First-principles data

When the reaction Ru(EtCp)(dmpd)* + O* → Ru(CH3C(CH)CHC(CH2)CH3)(EtCp)* + OH* on Ru(0001) (dmpd: 2,4-dimethylpentadienyl) is calculated with r²SCAN+rVV10//rev-vdW-DF2 (remark: the same calculation in rev-vdW-DF2 missed its lab check; an adsorbed state has a lower form, perhaps behind a barrier), the activation barrier from the separately adsorbed reactants is 1.16 eV.

When Al on Ga's site at the extrinsic stacking fault on (111) in AsGa (space group F-43m, cubic) (in the q = 0 charge state) is calculated with r²SCAN (VASP), the relaxation volume (far from the fault) is 0.2 Å³.

We ran r²SCAN ΔSCF on r²SCAN+rVV10 geometries on a surface Si atom (bonded to 4 O, and to O of the adsorbate; 1.0 Å below the adsorbate-free surface's top heavy atom) beside intact adsorbed AlMe2(OiPr) on dried amorphous SiO2, with strained, exposed Si and 1.4 free OH per nm² (coverage 0.69 per nm²) (remark: its lab check passed, but had no case like this; one small patch, and a learned potential made the glass; the surface is metastable, as it has a lower form; at best metastable, as a reacted form is lower) and found that its core-level Si 2p3/2 binding energy (from the vacuum level of the adsorbate-free surface, calibrated to one measured line) is 109.04 eV, its core-level Si 2p3/2 binding-energy shift (relative to the substrate's own line) is 0.23 eV, its initial-state part of the Si 2p3/2 shift (relative to the substrate's own line) is 0.47 eV and its final-state (screening) part of the Si 2p3/2 shift (relative to the substrate's own line) is -0.24 eV.

We ran RPBE//rev-vdW-DF2 on the dissociation step *CH2CH → *CH2 + *CH on the (0001) facet of Co (remark: not checked against measurements) and found that its reaction energy (each species adsorbed separately) is 0.23 eV.

We ran a collision-limit estimate on r²SCAN-D4//PBE0-D3(BJ) on the gas-phase reaction Ir(Me-amd)3 → Ir(Me-amd)2 + Me-amd (Me-amd: N,N'-dimethylacetamidinato) (remark: not checked against measurements) and found that its log10 of an upper bound on the high-pressure rate constant in s⁻¹ (200 °C) is -7.3, its log10 of an upper bound on the high-pressure rate constant in s⁻¹ (300 °C) is -2.5 and its log10 of an upper bound on the high-pressure rate constant in s⁻¹ (400 °C) is 0.9.

When an isolated Se⁰–In⁰ atom pair (lowest-lying state found, measured from the free-atom dissociation limit) is calculated with scalar-relativistic MP2 (remark: not checked against measurements), the interaction energy (1 Å apart) is 187.6 eV, the interaction energy (1.1 Å apart) is 117.3 eV, the interaction energy (1.2 Å apart) is 74.63 eV, the interaction energy (1.3 Å apart) is 47.88 eV, the interaction energy (1.4 Å apart) is 30.56 eV and the interaction energy (1.5 Å apart) is 19.06 eV.

We ran r²SCAN+rVV10 on the reaction In(OCH3)* + 2 F* → In vacancy + InF2(OCH3)(g) at a top In atom (originally bonded to 3 O and 3 F) on fluorinated bixbyite In2O3(111) with 3.4 F/nm² (simulation cell with a 1.78 nm² cross-section parallel to the surface) (remark: not checked against measurements) and found that its desorption energy of the etch product is 6.89 eV.

We ran transition-state theory on r²SCAN+rVV10 on ZrCl4 adsorbed on a full inhibitor layer of butanethiol (bound by BuSH → C4H9S* + ½ H2; 5.6 per nm²), less one molecule per cell, on clean TiN(100) surface (surface cell area 1.78 nm², p = 10 Pa) (remark: not checked against measurements; its electronic state is in doubt; the reference layer relaxed to a lower form; with estimated vibrations) and found that its log10 of the equilibrium fractional coverage by the intact molecule, ignoring reactions (250 °C) is -9.7.

When crystalline InAs (F-43m) containing 6.25 Sn_In impurities per hundred In sites (1.1×10²¹ cm⁻³) (without spin-orbit coupling, r2SCAN+rVV10 cell size and shape kept as before doping, periodically spaced neutral dopants) is calculated with LAK on r²SCAN geometries (remark: not checked against measurements; the sampled k-points may miss some valleys), the Fermi level above the conduction band edge (undoped host with as many electrons in jellium) is 1.318 eV.

When the reaction OctSH → C8H17S* + H* (by S-H scission; OctSH = 1-octanethiol) on clean W(110) surface (surface cell area 1.48 nm², p = 10 Pa) is calculated with transition-state theory on optB88-vdW//r²SCAN+rVV10 (remark: r2SCAN+rVV10 missed its lab check on sticking probabilities; crowded by its periodic images), the log10 of the net rate per site in s⁻¹, ignoring competing reactions (150 °C) is 4.3, the log10 of the net rate per site in s⁻¹, ignoring competing reactions (250 °C) is 4.3, the log10 of the net rate per site in s⁻¹, ignoring competing reactions (350 °C) is 4.2 and the log10 of the net rate per site in s⁻¹, ignoring competing reactions (450 °C) is 4.2.

When an inhibitor layer of aniline (bound by aniline → C6H6N* + H*, opening a bond of the surface) on (OH + H)/Si(100)-(2×1) (1 OH and 1 H per dimer, all OH on the same side of the row) (supercell area 1.18 nm², surface density 0.8 molecules per nm²) is calculated with r²SCAN+rVV10 (remark: this layer may not form), the fraction of the surface covered by the molecules' van der Waals spheres is 0.25, the diameter of the widest opening is 8.8 Å and the mean height of the molecules' top atoms above the surface is 4.4 Å.

When the reaction Si-C + H2O → Si-OH + H-C of one molecule with one Si-C bond in hydrogenated a-SiC containing 42 atom % H (Si40C44H60 supercell) (at one 1.86 Å bond picked as typical, with the attacked Si bonded to 1 H and 3 C, and the leaving C to 4 Si at angles of 95°, 104° and 109° to the bond, with the molecule beside it, before it reacts) is calculated with r²SCAN+rVV10 (remark: the glass is a bond-switching model), the Bader charge of the attacked Si is 2.76 e, the Bader charge of the leaving C is -2.68 e, the Bader charge of the molecule's O is -1.24 e and the Bader charge of the transferred H is 0.61 e.

We ran RPBE-D3//r²SCAN+rVV10 on Hf(OMe)4 adsorbed on hydroxylated monoclinic ZrO2(-111), with 4.5 bridging OH per nm² (non-dissociative adsorption, θ = 0.75 nm⁻²) (remark: not checked against measurements; counts from the monomer, though the vapour can be largely dimers; a bond of the surface opens) and found that its adsorption energy (negative if bound) is -3.27 eV.

When gaseous BeBr (name: beryllium monobromide) is calculated with binary-encounter-Bethe (BEB) theory on Hartree-Fock orbitals with an ωB97M-V threshold (remark: not checked against measurements), the total electron-impact ionization cross section at 10 eV is 0.240 Å², the total electron-impact ionization cross section at 12 eV is 0.616 Å², the total electron-impact ionization cross section at 15 eV is 1.80 Å², the total electron-impact ionization cross section at 20 eV is 3.50 Å², the total electron-impact ionization cross section at 30 eV is 5.28 Å² and the total electron-impact ionization cross section at 50 eV is 6.29 Å².

When an added C atom (bonded to 1 Ti at 1.88 Å and 3 Hf at 2.22 to 2.38 Å; 2.2 Å into the monoclinic HfO2(010) from the electrode's outer plane) at C on O's site (2.2 Å into the monoclinic HfO2(010) from the electrode's outer plane) in a stack of monoclinic HfO2(010) between TiN(001) electrodes with 3.7 more O per nm² is calculated with PBEsol ΔSCF on r²SCAN geometries (remark: atoms' shifts narrowly missed their lab check; one small model of the interface; the oxide's binding energies are probably too high), the core-level C 1s binding energy (from the Fermi level, calibrated to one measured line) is 281.37 eV.

We ran LAK on r²SCAN geometries on a Zn atom (neighbours O at 1.92, 1.96 and 2.01 Å; H at 1.74 Å; nearest metal In at 3.09 Å; 1.74 Å from the defect) at an O vacancy holding one H (charge +1; as H on metal; the missing O was bonded to 3 In and 1 Zn; nearest metals Zn at 1.9 Å, In at 2.0 Å, In at 2.4 Å, In at 2.4 Å and Ga at 3.5 Å) in glassy InGaZnO4 (remark: such values missed their lab check; a learned potential made the glass; the sign means little, as η is near 1) and found that its quadrupole coupling C_Q of ⁶⁷Zn is 20.6 MHz and its field-gradient asymmetry η is 0.86.